Simulation summary

r2SCAN gives Ni6Zn2C [P4/mmm] a D_calc of 8.60 g/cc, an energy relative to competing phases of 63 meV per atom, a cohesion energy of 4.36 eV/atom and a total DOS at the Fermi energy of 0.18 per eV per atom.
r2SCAN gives orthorhombic perovskite lanthanum indate a D_calc of 7.12 g/cc, an energy relative to competing phases of -31 meV per atom and a cohesion energy of 5.77 eV/atom.
r2SCAN+rVV10 gives orthorhombic ScSrTe4Y [Pnma] a D_calc of 5.37 g/cc, an energy relative to competing phases of 1 meV per atom and a cohesion energy of 4.63 eV/atom.
r2SCAN predicts that tetragonal ScSn2 [I41/amd] has a D_calc of 6.64 g/cc, an energy relative to competing phases of -10 meV per atom, a cohesion energy of 3.99 eV/atom and a total DOS at the Fermi energy of 0.47 per eV per atom.
r2SCAN predicts that Hf5CrSb2 [I4/mcm] has a D_calc of 11.84 g/cc, an energy relative to competing phases of 16 meV per atom, a cohesion energy of 5.45 eV/atom and a total DOS at the Fermi energy of 0.60 per eV per atom.
r2SCAN gives cubic manganese [Im-3m] a D_calc of 6.11 g/cc, an energy relative to competing phases of 0 meV per atom, a cohesion energy of 3.23 eV/atom and a total DOS at the Fermi energy of 0.71 per eV per atom. In experiments on Mn (Im-3m), the density is 6.28 g/cm³ (δ). In experiments on Mn (I-43m), the cohesive energy is 283.3 kJ/mol.
r2SCAN+rVV10 gives tetragonal AlI2Pd5 [I4/mmm] a D_calc of 8.33 g/cc, an energy relative to competing phases of 6 meV per atom, a cohesion energy of 4.04 eV/atom and a total DOS at the Fermi energy of 0.33 per eV per atom. In the lab, AlI2Pd5 (I4/mmm) shows a density of 8.405 g/cm³ (single crystal, X-ray density, X-ray diffraction).
r2SCAN predicts that orthorhombic Mg7N6Si [Ibam] has a D_calc of 2.96 g/cc, an energy relative to competing phases of 83 meV per atom and a cohesion energy of 4.21 eV/atom.